Simulation summary

[LAK on r²SCAN geometries] a-In-Ga-O (cation ratio In:Ga = 1:2), Ga atom (bonded to 5 O; 3.76 Å from the defect) at an O vacancy with one H 3.6 Å away (charge -1; as H on metal; the missing O was bonded to 1 In and 2 Ga; the metals nearest to the vacant site are In at 1.5 Å, Ga at 1.7 Å, In at 2.5 Å, Ga at 3.0 Å and Ga at 3.3 Å) (remark: such values missed their lab check; a learned potential made the glass; metals trap two of the electrons, and in HSE06 such forms are almost never as stable as charge +1; the sign means little, as η is near 1): NQCC C_Q for Ga-71 = -12.2 MHz
[LAK on r²SCAN geometries] In-Ga-Zn oxide (amorphous, 1:4:1 metal atomic ratio), Ga atom (bonded to 4 O; 3.35 Å from the defect) at an O vacancy with one H 2.0 Å away (charge -1; as H on metal; the missing O was bonded to 1 In and 2 Ga; the metals nearest to the vacant site are Ga at 1.5 Å, In at 1.6 Å, Ga at 2.3 Å, Ga at 3.3 Å and Zn at 3.6 Å) (remark: such values missed their lab check; a learned potential made the glass; metals trap two of the electrons, and in HSE06 such forms are almost never as stable as charge +1; the sign means little, as η is near 1): NQCC C_Q for Ga-71 = 14.3 MHz
[r²SCAN] In-Ga-Zn oxide (amorphous, 2:3:1 metal atomic ratio), Ga atom (with a share of the trapped electrons; neighbours O at 1.90, 1.96 and 2.01 Å; nearest metal Ga at 2.62 Å; 1.43 Å from the defect) at an O vacancy with one H 2.9 Å away (charge -1; as H on metal; the missing O was bonded to 1 In and 2 Ga; the metals nearest to the vacant site are Ga at 1.4 Å, Ga at 1.6 Å, In at 2.2 Å, Ga at 2.8 Å and Ga at 3.5 Å) (remark: such values missed their lab check; a learned potential made the glass; metals trap two of the electrons, and in HSE06 such forms are almost never as stable as charge +1): NQCC C_Q for Ga-71 = -22.9 MHz, asymmetry parameter η of the electric field gradient tensor = 0.24
[HSE06 on r²SCAN geometries] a-Ga-Zn-O (cation ratio Ga:Zn = 1:1), Ga atom (bonded to 4 O; 3.37 Å from the defect) at interstitial H (charge +1; as a hydroxyl; nearest metals Zn at 2.4 Å, Zn at 2.4 Å, Zn at 2.6 Å, Ga at 2.7 Å and Zn at 2.7 Å) (remark: such values missed their lab check; a learned potential made the glass; includes a lasting rearrangement of the glass): NQCC C_Q for Ga-71 = -5.8 MHz
[HSE06 on r²SCAN geometries] a-Ga2O3, Ga atom (bonded to 5 O at 1.91 to 2.03 Å), quenched structure 6, no defects (remark: such values missed their lab check; a learned potential made the glass): NQCC C_Q for Ga-71 = 16.4 MHz
[LAK on r²SCAN geometries] amorphous Ga-Zn oxide (Ga:Zn = 2:1), Ga atom (bonded to 4 O; 3.36 Å from the defect) at an O vacancy (charge +2; the missing O was bonded to 3 Ga; nearest metals Ga at 2.7 Å, Ga at 2.7 Å, Ga at 3.3 Å, Zn at 3.3 Å and Ga at 3.3 Å) (remark: such values missed their lab check; a learned potential made the glass): NQCC C_Q for Ga-71 = -27.7 MHz
[r²SCAN] amorphous InGaZnO4 of low density (5.24 g/cm³), Ga atom (bonded to 4 O; 3.56 Å from the defect) at an O vacancy (charge +2; the missing O was bonded to 1 In, 1 Ga and 1 Zn; nearest metals Ga at 2.4 Å, In at 2.5 Å, Zn at 2.6 Å, Ga at 2.8 Å and Zn at 3.3 Å) (remark: such values missed their lab check; a learned potential made the glass): NQCC C_Q for Ga-71 = 16.4 MHz, asymmetry parameter η of the electric field gradient tensor = 0.76
[r²SCAN] a-Ga-Zn-O (cation ratio Ga:Zn = 5:1), Ga atom (bonded to 4 O at 1.84 to 1.88 Å) (the lower in coupling of 2 such), quenched structure 3, no defects (remark: such values missed their lab check; a learned potential made the glass): NQCC C_Q for Ga-71 = -8.3 MHz, asymmetry parameter η of the electric field gradient tensor = 0.87
[LAK on r²SCAN geometries] amorphous In-Ga oxide (In:Ga = 1:5), Ga atom (bonded to 5 O; to 4 O without the defect; 3.82 Å from the defect) at an O vacancy (charge +2; the missing O was bonded to 3 Ga; nearest metals Ga at 1.6 Å, Ga at 2.4 Å, Ga at 3.1 Å, In at 3.3 Å and Ga at 3.6 Å) (remark: such values missed their lab check; a learned potential made the glass; includes a lasting rearrangement of the glass; the sign means little, as η is near 1): NQCC C_Q for Ga-71 = -17.9 MHz
[r²SCAN] a-In-Ga-O (cation ratio In:Ga = 3:1), Ga atom (bonded to 4 O at 1.81 to 1.86 Å) (the 2nd highest in coupling of 3 such), quenched structure 7, no defects (remark: such values missed their lab check; a learned potential made the glass): NQCC C_Q for Ga-71 = -10.3 MHz, asymmetry parameter η of the electric field gradient tensor = 0.62
[HSE06 on r²SCAN geometries] a-Ga-Zn-O (cation ratio Ga:Zn = 1:5), Ga atom (neighbours O at 1.82, 1.84 and 1.85 Å; H at 1.64 Å; nearest metal Zn at 2.89 Å; 1.64 Å from the defect) at an O vacancy holding one H (charge +1; as H on metal; the missing O was bonded to 1 Ga and 3 Zn; nearest metals Ga at 1.7 Å, Zn at 2.0 Å, Zn at 2.3 Å, Zn at 2.4 Å and Zn at 3.4 Å) (remark: such values missed their lab check; a learned potential made the glass): NQCC C_Q for Ga-71 = 9.6 MHz, asymmetry parameter η of the electric field gradient tensor = 0.61
[LAK on r²SCAN geometries] a-In-Ga-O (cation ratio In:Ga = 2:1), Ga atom (bonded to 5 O; 3.72 Å from the defect) at an O vacancy with one H 2.8 Å away (charge -1; as H on metal; the missing O was bonded to 2 In and 2 Ga; the metals nearest to the vacant site are In at 1.8 Å, Ga at 1.9 Å, In at 2.2 Å, Ga at 2.5 Å and Ga at 3.6 Å) (remark: such values missed their lab check; a learned potential made the glass; metals trap two of the electrons, and in HSE06 such forms are almost never as stable as charge +1; includes a lasting rearrangement of the glass): NQCC C_Q for Ga-71 = -5.6 MHz